DFT results

binary-encounter-Bethe (BEB) theory on Hartree-Fock orbitals with an ωB97M-V threshold gives gaseous Al(CF3)2 (name: bis(trifluoromethyl)aluminium) (remark: not checked against measurements) a total electron-impact ionization cross section at 10 eV of 0.105 Å², a total electron-impact ionization cross section at 12 eV of 0.320 Å², a total electron-impact ionization cross section at 15 eV of 0.701 Å², a total electron-impact ionization cross section at 20 eV of 1.68 Å², a total electron-impact ionization cross section at 30 eV of 4.77 Å² and a total electron-impact ionization cross section at 50 eV of 8.42 Å².

optB88-vdW//rev-vdW-DF2 gives the reaction CH3CH* → CH2CH* + H* on Si-terminated IrSi(011) (axes b < a < c) (remark: the same calculation in rev-vdW-DF2 missed its lab check) an activation barrier from the adsorbed reactant of 1.02 eV.

r2SCAN predicts that an O atom (bonded to 1 In, 1 Ga and 2 Zn; 3.91 Å from the defect) at an O vacancy holding one H (charge +1; as H on metal; the missing O was bonded to 1 In and 2 Ga; nearest metals Ga at 2.0 Å, In at 2.0 Å, Ga at 2.4 Å, Ga at 3.5 Å and Zn at 3.5 Å) in amorphous indium gallium zinc oxide with an atomic ratio of In:Ga:Zn = 2:3:1 (remark: not checked against measurements; a learned potential made the glass; without the cell's charged background, about 0.2 eV higher per unit of positive charge; with the core hole its sign may differ) has an initial-state O 1s binding-energy shift (relative to its element's mean in the defect-free film) of 0.23 eV and an initial-state O 1s binding-energy shift (relative to the same atom without the defect) of 0.03 eV.

rev-vdW-DF2 gives As substituting for one Al atom in the outermost atomic layer of Al-terminated Al3Ta(110) (remark: this method missed its lab check on pure metals) a substitution energy (As taken from gaseous AsH3 minus 3/2 H2, Al returned to solid Al) of -1.14 eV and a segregation energy (from the like site 5.3 Å deep, negative if this site is favored) of -1.19 eV.